Calculated properties

formula & symmetry & method & mean atomic volume [Å³ per atom] \\
\hline
iron cobaltite & Imma & DFT (r2SCAN) & 10 \\